Simulation summary

When a substitutional Y impurity at the Sc site (Y<sub>Sc</sub>) (site 1 of 4) in Sc<sub>7</sub>InN<sub>8</sub> in P4/mmm, #123 (14.3% Y) is calculated with r²SCANh, the computed largest energy gap near the Fermi level is 1.078 eV and the computed E<sub>gap</sub> (HOMO-LUMO) is 1.078 eV.
We ran BEEF-vdW on a neutral Mn interstitial in Mn3WO6 in R-3 (40-atom cell) (remark: not the ground state) and found that its net spin magnetisation per cell is 63 Bohr magnetons and its maximum atom-resolved spin moment is 4.465 Bohr magnetons.
We ran DFT (r2SCAN) on a substitutional Li impurity at the Co site (Li<sub>Co</sub>) in full-Heusler Co<sub>2</sub>FeAl (25% Li) and found that its density of states within about 0.4 eV of the Fermi energy is 0.403 states/eV per atom, its DOS spin polarization near E<sub>F</sub> is -19.57 %, its net spin magnetisation per cell is 8.948 Bohr magnetons and its maximum atom-resolved spin moment is 2.905 Bohr magnetons.
When the (10-10) surface plane of Y<sub>3</sub>Au<sub>5</sub> in P-62m, #189 (6.3 Å film) is calculated with N12, the work function Φ is 3.3 eV.
We ran r²SCAN+D3(BJ) on a substitutional As impurity at the S site (As<sub>S</sub>) (site 3 of 3) in Pt<sub>5</sub>S<sub>3</sub>Se<sub>5</sub>Te<sub>2</sub> in P3m1, #156 (1 in 9) and found that its density of states within about 0.4 eV of the Fermi energy is 0.216 states/eV per atom.
We ran DFT-PBEsol on a substitutional Zn impurity at the Al site (Zn<sub>Al</sub>) (next to 4 Rh and 4 Ru) in RuRhCoAl<sub>3</sub> in P4mm, #99 (1 in 12) and found that its density of states within about 0.4 eV of the Fermi energy is 0.488 states/eV per atom.
When LuCuCoAsP in C222<sub>1</sub>, #20 is calculated with SOGGA, the computed E<sub>gap</sub> is 0.0 eV.
We ran DFT (r2SCAN) on PdNiIn2Bi in P3m1 and found that its computed E<sub>gap</sub> is 0.0 eV.
We ran hybrid DFT (HSE06) on LaRhZn11 in P-1 and found that its density of states within about 0.4 eV of the Fermi energy is 0.295 states/eV per atom.
We ran DFT (r2SCAN) on L12 Fe<sub>3</sub>Ge (remark: doubtful) and found that its DOS spin polarization near E<sub>F</sub> is 2.63 %.
We ran r²SCAN-L on a neutral Au vacancy (V<sub>Au</sub>) (site 3 of 3) in Hf<sub>3</sub>Au<sub>5</sub> in P4/mmm, #123 (32-atom cell) and found that its density of states within about 0.4 eV of the Fermi energy is 0.555 states/eV per atom.
We ran MS-PBEl on the (010) surface plane of HfPdSb in Pnma, #62 (6.5 Å film) and found that its work function Φ is 4.1 eV.
We ran PET-OMat-S (machine-learned potential) on Hf<sub>2</sub>Zr<sub>2</sub>Pt<sub>3</sub>Au in I4mm, #107 and found that its shear sound speed (polycrystalline) is 1.851 km s⁻¹ and its Debye temperature (elastic) is 230.3 K.
When a neutral H vacancy (site 1 of 2) in CaH4SeO6 in C2/c (24-atom cell) is calculated with optB88-vdW, the net spin magnetisation per cell is 1 Bohr magnetons and the maximum atom-resolved spin moment is 0.728 Bohr magnetons.
When Mg3ZnAl3 in P63/m is calculated with hybrid DFT (HSE06), the computed E<sub>gap</sub> is 0.0 eV.
When a neutral W-on-Ti antisite (next to 8 Ti and 6 W) in Ti3W5 in C2/m (24-atom cell, W-rich) is calculated with r²SCAN+SOC, the formation energy is -0.2 eV.